Simulation summary

| formula | system | method | remark | result |
|---|---|---|---|---|
| the aqueous equilibrium [Zn(C3H4N2)2(H2O)4]²⁺ + C3H4N2 ⇌ [Zn(C3H4N2)3(H2O)3]²⁺ + H2O | ligand, in any protonation state: imidazole | ωB97M-V/C-PCM//B3LYP-D4 with no outer waters | the same calculation in ωB97M-V/SMD missed its lab check | log10 of the complex formation constant at 25 °C 4.0 |
| stepwise complex formation reaction [Pt(H2O)4]²⁺ + Br⁻ ⇌ [PtBr(H2O)3]⁺ + H2O in aqueous medium | - | r²SCAN-D4/SMD//B3LYP-D4 with 12 explicit outer waters | the same calculation in ωB97M-V/SMD missed its lab check; the method's mean absolute error on like measurements is 2.9 log units | log10 of the complex formation constant at 25 °C 4.2 |
| aqueous ligand exchange [Mo(H2O)6]³⁺ + C2O4²⁻ → [Mo(C2O4)(H2O)4]⁺ + 2 H2O | ligand, in any protonation state: oxalate | LC-ωPBE-D3(BJ)/SMD//B3LYP-D4 with no outer waters | the same calculation in ωB97M-V/SMD missed its lab check; the method's mean absolute error on like measurements is 10.4 log units | log10 of the complex formation constant at 25 °C 24.0 |
| formation of [Au(CH3N5)2(OH)2]⁺ from [Au(CH3N5)(OH)(H2O)2]²⁺ and CH2N5⁻ with release of H2O in aqueous solution | ligand, in any protonation state: 5-aminotetrazolate | PBE0-D3(BJ)/SMD//B3LYP-D4 with no outer waters | the same calculation in ωB97M-V/SMD missed its lab check; the method's mean absolute error on like measurements is 10.0 log units | log10 of the complex formation constant at 25 °C 26.4 |
| reaction [Al(H2O)6]³⁺ + C9H6NO⁻ ⇌ [Al(C9H6NO)(H2O)4]²⁺ + 2 H2O in aqueous solution | ligand, in any protonation state: 8-hydroxyquinolinate | r²SCAN-D4/SMD//B3LYP-D4 with 12 explicit outer waters | the same calculation in ωB97M-V/SMD missed its lab check; the method's mean absolute error on like measurements is 2.9 log units | log10 of the complex formation constant at 25 °C 10.2 |
| stepwise complex formation reaction [Ba(H2O)9]²⁺ + Br⁻ ⇌ [BaBr(H2O)8]⁺ + H2O in aqueous medium | - | ωB97M-V/SMD//B3LYP-D4 with 12 explicit outer waters | this method missed its lab check; the method's mean absolute error on like measurements is 2.5 log units | log10 of the complex formation constant at 25 °C -1.1; standard reaction Gibbs energy at 25 °C 6.4 kJ mol⁻¹ |
| [V(H2O)6]^3+ + NH2OH <=> [V(NH2OH)(H2O)5]^3+ + H2O (aqueous) | ligand, in any protonation state: hydroxylamine | LC-ωPBE-D3(BJ)/SMD//B3LYP-D4 with no outer waters | the same calculation in ωB97M-V/SMD missed its lab check; the method's mean absolute error on like measurements is 10.4 log units | log10 of the complex formation constant at 25 °C 8.9 |
| ligand exchange reaction [V(H2O)6]³⁺ + NO3⁻ → [V(NO3)(H2O)5]²⁺ + H2O in water | ligand, in any protonation state: nitrate | PBE0-D3(BJ)/SMD//B3LYP-D4 with 12 explicit outer waters | the same calculation in ωB97M-V/SMD missed its lab check; the method's mean absolute error on like measurements is 3.3 log units | log10 of the complex formation constant at 25 °C -5.7 |
| the aqueous equilibrium [Cr(C6H4O2)(H2O)4]⁺ + C6H4O2²⁻ ⇌ [Cr(C6H4O2)2(H2O)2]⁻ + 2 H2O | ligand, in any protonation state: catecholate | r²SCAN-D4/SMD//B3LYP-D4 with no outer waters | the same calculation in ωB97M-V/SMD missed its lab check; the method's mean absolute error on like measurements is 10.1 log units | log10 of the complex formation constant at 25 °C 31.1 |
| the aqueous equilibrium [Ag(C3H4N2)(H2O)2]⁺ + C3H4N2 ⇌ [Ag(C3H4N2)2]⁺ + 2 H2O | ligand, in any protonation state: imidazole | PBE0-D3(BJ)/SMD//B3LYP-D4 with no outer waters | the same calculation in ωB97M-V/SMD missed its lab check; the method's mean absolute error on like measurements is 10.0 log units | log10 of the complex formation constant at 25 °C 7.8 |
| the aqueous equilibrium [Pt(C3H4N2)(H2O)3]²⁺ + C3H4N2 ⇌ [Pt(C3H4N2)2(H2O)2]²⁺ + H2O | ligand, in any protonation state: imidazole | r²SCAN-D4/SMD//B3LYP-D4 with 12 explicit outer waters | the same calculation in ωB97M-V/SMD missed its lab check; the method's mean absolute error on like measurements is 2.9 log units | log10 of the complex formation constant at 25 °C 13.6 |
| formation of [Zn(C6H15NO3)(H2O)2]²⁺ from [Zn(H2O)6]²⁺ and C6H15NO3 with release of 4 H2O in aqueous solution | ligand, in any protonation state: triethanolamine | PBE0-D3(BJ)/SMD//B3LYP-D4 with no outer waters | the same calculation in ωB97M-V/SMD missed its lab check; the method's mean absolute error on like measurements is 10.0 log units | log10 of the complex formation constant at 25 °C 9.6 |
| reaction [Ga(H2O)6]³⁺ + C6H8N3O2⁻ ⇌ [Ga(C6H8N3O2)(H2O)3]²⁺ + 3 H2O in aqueous solution | ligand, in any protonation state: L-histidinate | PBE0-D3(BJ)/SMD//B3LYP-D4 with no outer waters | the same calculation in ωB97M-V/SMD missed its lab check; the method's mean absolute error on like measurements is 10.0 log units | log10 of the complex formation constant at 25 °C 31.3 |
| aqueous complexation reaction [Pd(C3H4N2)(H2O)3]2+ + C3H4N2 = [Pd(C3H4N2)2(H2O)2]2+ + H2O | ligand, in any protonation state: pyrazole | r²SCAN-D4/SMD//B3LYP-D4 with no outer waters | the same calculation in ωB97M-V/SMD missed its lab check; the method's mean absolute error on like measurements is 10.1 log units | log10 of the complex formation constant at 25 °C 10.0 |
| aqueous complexation reaction [Pd(C2H3N3)(H2O)3]2+ + C2H3N3 = [Pd(C2H3N3)2(H2O)2]2+ + H2O | ligand, in any protonation state: 1,2,4-triazole | DLPNO-CCSD(T)/CBS//B3LYP-D4 plus ωB97M-V/SMD solvation with no outer waters | the same calculation in ωB97M-V/SMD missed its lab check; the method's mean absolute error on like measurements is 9.5 log units | log10 of the complex formation constant at 25 °C 9.3 |
| reaction [Ba(H2O)9]²⁺ + Cl⁻ ⇌ [BaCl(H2O)7]⁺ + 2 H2O in aqueous solution | - | PBE0-D3(BJ)/SMD//B3LYP-D4 with 12 explicit outer waters | the same calculation in ωB97M-V/SMD missed its lab check; the method's mean absolute error on like measurements is 3.3 log units; a structure keeps a stray imaginary mode | log10 of the complex formation constant at 25 °C -0.6 |
| the aqueous equilibrium [Pt(H2O)4]²⁺ + C10H12N2O8⁴⁻ ⇌ [Pt(C10H12N2O8)]²⁻ + 4 H2O | ligand, in any protonation state: ethylenediaminetetraacetate | ωB97M-V/SMD//B3LYP-D4 with no outer waters | this method missed its lab check; the method's mean absolute error on like measurements is 9.3 log units | log10 of the complex formation constant at 25 °C 58.0; standard reaction Gibbs energy at 25 °C -331.0 kJ mol⁻¹ |
| the aqueous equilibrium [Ba(H2O)9]²⁺ + C4H4O6²⁻ ⇌ [Ba(C4H4O6)(H2O)6] + 3 H2O | ligand, in any protonation state: L-tartrate | PBE0-D3(BJ)/SMD//B3LYP-D4 with 12 explicit outer waters | the same calculation in ωB97M-V/SMD missed its lab check; the method's mean absolute error on like measurements is 3.3 log units | log10 of the complex formation constant at 25 °C 6.0 |
| formation of [Hg(C2H8N2)2]²⁺ from [Hg(C2H8N2)(H2O)4]²⁺ and C2H8N2 with release of 4 H2O in aqueous solution | ligand, in any protonation state: ethylenediamine | ωB97M-V/SMD//B3LYP-D4 with 12 explicit outer waters | this method missed its lab check; the method's mean absolute error on like measurements is 2.5 log units; a structure keeps a stray imaginary mode | log10 of the complex formation constant at 25 °C 11.7; standard reaction Gibbs energy at 25 °C -66.8 kJ mol⁻¹ |
| [Co(C3H4N2)(H2O)5]^3+ + C3H4N2 <=> [Co(C3H4N2)2(H2O)4]^3+ + H2O (aqueous) | ligand, in any protonation state: imidazole | PBE0-D3(BJ)/SMD//B3LYP-D4 with 12 explicit outer waters | the same calculation in ωB97M-V/SMD missed its lab check; the method's mean absolute error on like measurements is 3.3 log units; a species may have a lower form | log10 of the complex formation constant at 25 °C 3.0 |
| CuBr(H2O)3(aq) + Br⁻ = CuBr2⁻ + 3 H2O | - | ωB97M-V/SMD//B3LYP-D4 with no outer waters | this method missed its lab check; the method's mean absolute error on like measurements is 9.3 log units | log10 of the complex formation constant at 25 °C 12.2; standard reaction Gibbs energy at 25 °C -69.9 kJ mol⁻¹ |
| [Au(C3H4N2)(H2O)3]^3+ + C3H4N2 <=> [Au(C3H4N2)2(H2O)2]^3+ + H2O (aqueous) | ligand, in any protonation state: pyrazole | DLPNO-CCSD(T)/CBS//B3LYP-D4 plus ωB97M-V/SMD solvation with no outer waters | the same calculation in ωB97M-V/SMD missed its lab check; the method's mean absolute error on like measurements is 9.5 log units | log10 of the complex formation constant at 25 °C 15.1 |
| addition of one C2O4²⁻ to aqueous [Ag(C2O4)(H2O)2]⁻, giving [Ag(C2O4)2]³⁻ with release of 2 H2O | ligand, in any protonation state: oxalate | r²SCAN-D4/SMD//B3LYP-D4 with no outer waters | the same calculation in ωB97M-V/SMD missed its lab check; the method's mean absolute error on like measurements is 10.1 log units | log10 of the complex formation constant at 25 °C 4.8 |
| aqueous complexation reaction [Ru(C2H3N3)(H2O)5]2+ + C2H3N3 = [Ru(C2H3N3)2(H2O)4]2+ + H2O | ligand, in any protonation state: 1,2,4-triazole | r²SCAN-D4/SMD//B3LYP-D4 with 12 explicit outer waters | the same calculation in ωB97M-V/SMD missed its lab check; the method's mean absolute error on like measurements is 2.9 log units | log10 of the complex formation constant at 25 °C 10.7 |
| aqueous equilibrium [Ce(H2O)9]⁴⁺ + SO4²⁻ ⇌ [Ce(SO4)(H2O)7]²⁺ + 2 H2O | ligand, in any protonation state: sulfate | r²SCAN-D4/SMD//B3LYP-D4 with no outer waters | the same calculation in ωB97M-V/SMD missed its lab check; the method's mean absolute error on like measurements is 10.1 log units | log10 of the complex formation constant at 25 °C 23.9 |
| [Rh(H2O)6]^3+ + C6H5N3 <=> [Rh(C6H5N3)(H2O)5]^3+ + H2O (aqueous) | ligand, in any protonation state: benzotriazole | r²SCAN-D4/SMD//B3LYP-D4 with 12 explicit outer waters | the same calculation in ωB97M-V/SMD missed its lab check; the method's mean absolute error on like measurements is 2.9 log units | log10 of the complex formation constant at 25 °C 7.8 |
| aqueous equilibrium [Au(H2O)2]⁺ + C10H12N2O8⁴⁻ ⇌ [Au(C10H13N2O8)(OH)]³⁻ + H2O | ligand, in any protonation state: ethylenediaminetetraacetate | ωB97M-V/SMD//B3LYP-D4 with no outer waters | this method missed its lab check; the method's mean absolute error on like measurements is 9.3 log units | log10 of the complex formation constant at 25 °C 20.3; standard reaction Gibbs energy at 25 °C -116.2 kJ mol⁻¹ |
| reaction of [Zn(H2O)6]²⁺ with C6H12NO4⁻ in water to give [Zn(C6H12NO4)(H2O)2]⁺ and 4 H2O | ligand, in any protonation state: bicinate | ωB97M-V/SMD//B3LYP-D4 with no outer waters | this method missed its lab check; the method's mean absolute error on like measurements is 9.3 log units | log10 of the complex formation constant at 25 °C 17.4; standard reaction Gibbs energy at 25 °C -99.1 kJ mol⁻¹ |
| aqueous complexation reaction [Cd(C3H4N2)(H2O)5]2+ + C3H4N2 = [Cd(C3H4N2)2(H2O)4]2+ + H2O | ligand, in any protonation state: imidazole | PBE0-D3(BJ)/SMD//B3LYP-D4 with 12 explicit outer waters | the same calculation in ωB97M-V/SMD missed its lab check; the method's mean absolute error on like measurements is 3.3 log units | log10 of the complex formation constant at 25 °C 1.0 |
| formation of [Pd(C2H7NO)2]²⁺ from [Pd(C2H7NO)(H2O)2]²⁺ and C2H7NO with release of 2 H2O in aqueous solution | ligand, in any protonation state: ethanolamine | LC-ωPBE-D3(BJ)/SMD//B3LYP-D4 with no outer waters | the same calculation in ωB97M-V/SMD missed its lab check; the method's mean absolute error on like measurements is 10.4 log units | log10 of the complex formation constant at 25 °C 16.1 |
| reaction of [Y(C2H4NO2)(H2O)6]²⁺ with C2H4NO2⁻ in water to give [Y(C2H4NO2)2(H2O)4]⁺ and 2 H2O | ligand, in any protonation state: glycinate | r²SCAN-D4/SMD//B3LYP-D4 with 12 explicit outer waters | the same calculation in ωB97M-V/SMD missed its lab check; the method's mean absolute error on like measurements is 2.9 log units | log10 of the complex formation constant at 25 °C 3.6 |
| reaction of [Bi(H2PO4)(H2O)7]²⁺ with H2PO4⁻ in water to give [Bi(H2PO4)2(H2O)4]⁺ and 3 H2O | ligand, in any protonation state: phosphate | PBE0-D3(BJ)/SMD//B3LYP-D4 with 12 explicit outer waters | the same calculation in ωB97M-V/SMD missed its lab check; the method's mean absolute error on like measurements is 3.3 log units | log10 of the complex formation constant at 25 °C 4.2 |